First-principles data

Cs5Mn2FeO6 [I-42d] by PBE+U => lattice constant a 8.867 Å, lattice constant c 17.40 Å
Ag2Pb3 [P-3m1], on the lattice of Ag2Sn3 by PBE+D3(BJ) => density of states within about 0.2 eV of the Fermi level 0.406 states/eV per atom
B2 LuAu [Pm-3m], -2% biaxial strain in the (111) plane by DFT (r2SCAN) => calculated band gap 0.00 eV [lab value: unstrained LuAu (CsCl type, Pm-3m): band gap 0 eV (a metal, no gap)]
TlFeO3 [R-3c], no spin by rVV10 => density of states within about 0.2 eV of the Fermi level 1.207 states/eV per atom
Ru2Ni2Cu3Al7 [P4mm] by PET-OMat-S (machine-learned potential) => formation energy -0.48 eV/atom
ordered Hf0.5Zr0.5C [#166] by DFT-PBEsol => density of states within about 0.2 eV of the Fermi level 0.149 states/eV per atom
InBTeF4 [#216] by SevenNet-l3i5 (machine-learned potential) => formation energy -2.00 eV/atom
BiSbSeTe2 [#8] by PBEsol+D3(BJ) => energy relative to the C2/m order with 56% unlike pairs 0.940 meV/atom
ordered Si0.625Ge0.375 [#215], under 2 GPa pressure by PBE+D2 => lowest optical phonon at the zone centre (negative if imaginary) 88.97 cm⁻¹
VWN [Cm] by PET-MAD-S 1.6 (machine-learned potential) => formation energy -0.63 eV/atom
AlB2P3 [#38] by DFT (LDA) (remark: doubtful: it includes the strain energy of another functional's geometry) => formation energy 0.15 eV/atom
Rb2AgSbCl6 [Fm-3m], -2.4% biaxial strain in the (111) plane by DFT-PBEsol => hole mass (harmonic mean over directions) 0.339 m_e, energy relative to the unstrained cell 3.899 meV/atom, mean in-plane stress, positive in tension -0.818 GPa